First-principles data

Crystal & Symmetry & Case & Theory & Remark & Result & measured \\
\hline
NaAlSn$_{2}$O$_{6}$ & #146 & - & HSE06 & - & directionally averaged hole effective mass (harmonic mean) 2.960 m_e & - \\
ZrCoGe & P4/nmm & - & HSE06 & - & D(E) averaged from about 0.2 eV below to about 0.2 eV above E$_{F}$ 0.538 states/eV per atom & - \\
Sc$_{2}$Rh$_{4}$ZnGe & #12 & - & SG4 & doubtful: the average over energy may be far from the value at the Fermi level itself, and can even change the other way & D(E) averaged from about 0.4 eV below to about 0.4 eV above E$_{F}$ 0.260 states/eV per atom & - \\
Hf$_{6}$NiTe$_{2}$ & #157 & neutral vacancy on the hafnium sublattice (11-fold site), 27-site supercell & r2SCAN & - & D(E) averaged from about 0.4 eV below to about 0.4 eV above E$_{F}$ 0.610 states/eV per atom & - \\
VPd(100) surface & #62 & film thickness 13.8 Å & HSE06 & doubtful: it includes the strain energy of another functional's geometry & surface energy γ -0.05 J m-2 & - \\
CoPtSe$_{4}$ & #10 & 2D sheet, N = 3 layers & r2SCAN+rVV10 & - & calculated VBM–CBM gap 0.00 eV & - \\
LaBS$_{3}$ & #12 & silicon at the boron position, sublattice concentration 1/8 & r2SCAN+D4+SOC & - & substitution energy 0.90 eV & - \\
chalcopyrite copper indium disulfide & #122 & iridium at the indium position, sublattice concentration 1/10 & r2SCAN & - & a-axis length 5.523 Å; unit-cell parameter c 10.93 Å; doped-site bond distance d$_{avg}$, averaged over the 4 nearest neighbours 2.297 Å; relative variation of the volume per atom -1.713 % & - \\
Pd$_{2}$TeSe$_{6}$(11$\bar{2}$0) surface & #162 & film thickness 13.4 Å & PBEsol & - & electron affinity (EA) 4.91 eV & - \\
U$_{4}$Te$_{3}$O$_{4}$ & #139 & - & PBEsol+U & doubtful & D(E) averaged from about 0.4 eV below to about 0.4 eV above E$_{F}$ 0.587 states/eV per atom; degree of spin polarisation around E$_{F}$ 93.22 % & - \\
α-nickel(II) molybdate & - & magnesium at the nickel position (site 1 of 2), sublattice concentration 1/4 & GW (G0W0@r2SCAN) & - & calculated largest energy gap near the Fermi level 3.986 eV; calculated energy separation between the highest filled and lowest empty states 3.986 eV & undoped NiMoO4 (C2/m): optical gap = 2.81 eV (powder, UV-Vis diffuse reflectance) \\
Mg$_{2}$MoPd$_{9}$ & #123 & - & HSE12 & - & D(E) averaged from about 0.4 eV below to about 0.4 eV above E$_{F}$ 0.389 states/eV per atom & - \\